Calculated properties

With Hartree-Fock, we obtain for rutile SnO2 (+2.4% biaxial strain in the (110) plane) a computed lowest direct bandgap of 11.46 eV. As measured, SnO2 (P42/mnm) has a band gap of 3.7 eV (n-type). Calculations on tetragonal Cu3AgCl4 (I-42m) (-1.6% biaxial strain in the (001) plane) with GW (G₀W₀@HSE06) yield a computed lowest direct bandgap of 2.425 eV.